Compound & Space group & System & Theory & Result \\
\hline
Nb5BGe3 & P63/mcm & Ge-site Sb (Sb_Ge), doped with 8.33% antimony & HSE06 & D(E) averaged from about 0.4 eV below to about 0.4 eV above E_F 0.395 states/eV per atom \\
HfTa5Mo4(1 1 0) & P4/mmm & 9.1 Å slab & HSE12 & calculated band-gap energy 0.00 eV \\
fluorite-type BaF2(1 1 0) & - & 10.9 Å slab & PBEsol & electron affinity χ 0.70 eV \\
Cu2Ni3Ge2 & R-3m & neutral Cu-site vacancy (V_Cu), 28-atom supercell, referenced to the pure elements & PBEsol & defect formation energy 0.83 eV \\